DFT-r2SCAN predicts that MoVTiB2 (space group Pmc2_1) has an ω_log (r2SCAN) of 37.3 meV and a r2SCAN-calculated λ × mean-squared phonon energy of 297 meV².
DFT-r2SCAN gives ZnPtGe (space group P4_2/mmc) an ω_log (r2SCAN) of 6.9 meV, a London magnetic penetration depth of the defect-free crystal from r2SCAN of 45 nm, a clean-limit coherence length (r2SCAN) of 178 nm, a r2SCAN superconducting gap anisotropy on the Fermi surface of 16 % and a r2SCAN-calculated λ × mean-squared phonon energy of 117 meV².
DFT-r2SCAN predicts that Zr3TcOs2 (space group Immm) has an ω_log (r2SCAN) of 18.6 meV and a λ⟨ω²⟩ of 55 meV².
DFT-r2SCAN predicts that Tl2Sb (space group P-62m) has an ω_log (r2SCAN) of 4.2 meV, a London magnetic penetration depth of the defect-free crystal from r2SCAN of 98 nm, a clean-limit coherence length (r2SCAN) of 129 nm, a r2SCAN superconducting gap anisotropy on the Fermi surface of 44 % and a r2SCAN-calculated λ × mean-squared phonon energy of 31 meV².
DFT-r2SCAN predicts that TlCu2Sc (space group Fm-3m) has an ω_log (r2SCAN) of 9.1 meV and a r2SCAN-calculated λ × mean-squared phonon energy of 67 meV².
DFT-r2SCAN predicts that NbZrYH3 (space group P4/nmm) has an ω_log (r2SCAN) of 17.2 meV, a London magnetic penetration depth of the defect-free crystal from r2SCAN of 61 nm, a clean-limit coherence length (r2SCAN) of 100 nm, a r2SCAN superconducting gap anisotropy on the Fermi surface of 56 %, a r2SCAN-calculated λ × mean-squared phonon energy of 670 meV² and a depairing critical current density in the clean limit of 27 MA/cm².
DFT-r2SCAN gives Ga2MoTiZr2 (space group Immm) an ω_log (r2SCAN) of 17.2 meV, a London magnetic penetration depth of the defect-free crystal from r2SCAN of 55 nm, an intrinsic coherence length ξ0 of 442 nm and a r2SCAN-calculated λ × mean-squared phonon energy of 192 meV².
DFT-r2SCAN gives AlMoNb2Zr2 (space group Cmcm) an ω_log (r2SCAN) of 14.5 meV, a London magnetic penetration depth of the defect-free crystal from r2SCAN of 75 nm, a clean-limit coherence length (r2SCAN) of 23 nm, a r2SCAN superconducting gap anisotropy on the Fermi surface of 63 % and a r2SCAN-calculated λ × mean-squared phonon energy of 260 meV².
DFT-r2SCAN gives rock-salt tin monoarsenide (space group Fm-3m) an ω_log (r2SCAN) of 13.6 meV, a London magnetic penetration depth of the defect-free crystal from r2SCAN of 28 nm, a clean-limit coherence length (r2SCAN) of 833 nm, a r2SCAN superconducting gap anisotropy on the Fermi surface of 27 % and a r2SCAN-calculated λ × mean-squared phonon energy of 115 meV².
DFT-r2SCAN gives HgTh2 (space group I4/mcm) an ω_log (r2SCAN) of 7.4 meV, a London magnetic penetration depth of the defect-free crystal from r2SCAN of 63 nm, a clean-limit coherence length (r2SCAN) of 294 nm, a r2SCAN superconducting gap anisotropy on the Fermi surface of 35 % and a λ⟨ω²⟩ of 41 meV².
DFT-r2SCAN predicts that Sn2LiAs2 (space group R-3m) has an ω_log (r2SCAN) of 6.8 meV, a London magnetic penetration depth of the defect-free crystal from r2SCAN of 80 nm, a clean-limit coherence length (r2SCAN) of 155 nm, a r2SCAN superconducting gap anisotropy on the Fermi surface of 30 % and a r2SCAN-calculated λ × mean-squared phonon energy of 96 meV².
DFT-r2SCAN predicts that PbTh2 (space group I4/mmm) has an ω_log (r2SCAN) of 7.8 meV and a λ⟨ω²⟩ of 33 meV².